r²SCAN predicts that the Mössbauer hyperfine parameters of 121Sb in trigonal CrNiSb2 in P-3m1 has a Sb isomer shift relative to InSb of 0.51 mm/s, a nuclear quadrupole coupling constant of antimony of -3.75 mm/s, a principal component of the electric field gradient at the antimony site of 8.55 ×10²¹ V/m² and an electric field gradient asymmetry η at the antimony nucleus of 0.00.
r²SCAN+rVV10 predicts that the 121Sb Mössbauer spectrum of Tl3TiSb3S8 in R-3m has a Sb isomer shift relative to InSb of -7.90 mm/s, a nuclear quadrupole coupling constant of antimony of 0.86 mm/s, a principal component of the electric field gradient at the antimony site of -1.96 ×10²¹ V/m² and an electric field gradient asymmetry η at the antimony nucleus of 0.70.
r²SCAN predicts that the Mössbauer hyperfine parameters of 121Sb in tetragonal HfNi5Sb in P4/mmm has a Sb isomer shift relative to InSb of 1.65 mm/s and a nuclear quadrupole coupling constant of antimony of 0.04 mm/s.
r²SCAN gives the Mössbauer hyperfine parameters of 121Sb in tetragonal UNpSbN2 in I4mm a Sb isomer shift relative to InSb of 0.38 mm/s, a nuclear quadrupole coupling constant of antimony of 5.26 mm/s, a principal component of the electric field gradient at the antimony site of -12.0 ×10²¹ V/m² and an electric field gradient asymmetry η at the antimony nucleus of 0.06.
r²SCAN gives the Mössbauer hyperfine parameters of 121Sb in trigonal BiPtSbO6 in P-31c a Sb isomer shift relative to InSb of 6.69 mm/s, a nuclear quadrupole coupling constant of antimony of -2.85 mm/s, a principal component of the electric field gradient at the antimony site of 6.49 ×10²¹ V/m² and an electric field gradient asymmetry η at the antimony nucleus of 0.00.
r²SCAN+rVV10 gives the Mössbauer hyperfine parameters of 121Sb in trigonal CaZn2Sb2 in P-3m1 a Sb isomer shift relative to InSb of 1.42 mm/s, a nuclear quadrupole coupling constant of antimony of 1.22 mm/s, a principal component of the electric field gradient at the antimony site of -2.79 ×10²¹ V/m² and an electric field gradient asymmetry η at the antimony nucleus of 0.00.
r²SCAN gives the 121Sb Mössbauer spectrum of Rh2CoSb in I4/mmm a Sb isomer shift relative to InSb of 3.22 mm/s, a nuclear quadrupole coupling constant of antimony of 2.86 mm/s, a principal component of the electric field gradient at the antimony site of -6.53 ×10²¹ V/m² and an electric field gradient asymmetry η at the antimony nucleus of 0.00.
r²SCAN predicts that the Mössbauer hyperfine parameters of 121Sb in cubic Ca4Sb6O19 in I23 has a Sb isomer shift relative to InSb of 8.31 mm/s, a nuclear quadrupole coupling constant of antimony of 1.12 mm/s, a principal component of the electric field gradient at the antimony site of -2.56 ×10²¹ V/m² and an electric field gradient asymmetry η at the antimony nucleus of 0.23.
r²SCAN predicts that the Mössbauer hyperfine parameters of 121Sb in orthorhombic CuAu14Sb in Amm2 has a Sb isomer shift relative to InSb of -2.43 mm/s, a nuclear quadrupole coupling constant of antimony of 3.26 mm/s, a principal component of the electric field gradient at the antimony site of -7.43 ×10²¹ V/m² and an electric field gradient asymmetry η at the antimony nucleus of 0.29.
r²SCAN gives the Mössbauer hyperfine parameters of 121Sb in monoclinic Ba2Pt6SiSb in C2/m a Sb isomer shift relative to InSb of 2.69 mm/s, a nuclear quadrupole coupling constant of antimony of -2.35 mm/s, a principal component of the electric field gradient at the antimony site of 5.36 ×10²¹ V/m² and an electric field gradient asymmetry η at the antimony nucleus of 0.51.
r²SCAN+rVV10 predicts that the Mössbauer hyperfine parameters of 121Sb in monoclinic Tl3ErSb2S6 in C2/m has a Sb isomer shift relative to InSb of -8.55 mm/s, a nuclear quadrupole coupling constant of antimony of 0.33 mm/s, a principal component of the electric field gradient at the antimony site of -0.74 ×10²¹ V/m² and an electric field gradient asymmetry η at the antimony nucleus of 0.04.
r²SCAN gives the 121Sb Mössbauer spectrum of AuSbAs2 in C2/m a Sb isomer shift relative to InSb of -2.96 mm/s, a nuclear quadrupole coupling constant of antimony of 5.46 mm/s, a principal component of the electric field gradient at the antimony site of -12.5 ×10²¹ V/m² and an electric field gradient asymmetry η at the antimony nucleus of 0.27.